formula	space group	system	theory	remark	result
CoPSe	Pca21	S substituting for P, 1 in 8	DFT-r2SCAN	-	substitution energy E_sub 0.59 eV
rhombohedral TiCr3CuTe8	R3m	-	DFT-HSE06	-	theoretical Eg 0.00 eV
tetragonal Fr2MgF4(100)	I4/mmm	6.3 Å thick layer	DFT-r2SCAN	-	E_surf 0.38 J/m2
zero-dimensional perovskite Cs4PbBr6	R-3c	Au substituting for Pb, 1 in 4	DFT-PBEsol	-	substitution energy E_sub 2.90 eV
tetragonal AgHg2BSe4(100)	I-4	14.4 Å thick layer	r2SCAN+D4	-	theoretical Eg 0.49 eV
monoclinic CuSO4 (cupric sulfate)	P21/m	-	HSE06+D3(BJ)	not the ground state	CBM effective mass 3.31 mₑ
tetragonal RhPdGa	I4mm	Pd-site Au, site fraction 1/9	SevenNet-l3i5 (machine-learned potential)	doubtful: it relaxed to a cell whose proportions differ from the given one's by over 8%	substitution energy E_sub 0.16 eV
CuAu-ordered copper indium disulfide	-	In-site Ti, site fraction 1/8	DFT (LDA)	doubtful	total magnetic moment per cell 0.000 μ_B; max. atomic spin moment ms 0.000 μ_B
monoclinic Ca2LaTaO6(010)	C2/m	5.9 Å thick layer	HISS	-	IP 6.52 eV
NbS2H	-	two-dimensional (2D) nanosheet	DFT-HSE06	-	IP 7.21 eV
monoclinic Mg2HfTi3O10	Cm	-	DFT-HSE06	doubtful: it includes the strain energy of another functional's geometry	mixing enthalpy with respect to Cmcm MgTi2O5 and Cmcm MgHf2O5 13.25 meV/atom
Sc8As3Te3Se	R-3m	neutral Se-on-As antisite, 30-atom cell, from the pure elements	r2SCAN+D3(BJ)+SOC	doubtful: it includes the strain energy of another functional's geometry	energy of formation -0.26 eV
orthorhombic AgCuGa2Se4	Amm2	-	PET-MAD-S 1.6 (machine-learned potential)	-	B0 60 GPa
monoclinic Hg2Zn3Se3Te2(010)	Cm	4.2 Å thick layer	PET-OMAD-S (machine-learned potential)	-	E_surf 0.21 J/m2
MoIr3	P63/mmc	Ta substituting for Mo, 1 in 6	DFT-PBEsol	-	substitution energy E_sub -1.31 eV
rhombohedral BaPdGe2(10-10)	R-3m	12.4 Å thick layer	DFT-PBEsol	-	workfunction 3.49 eV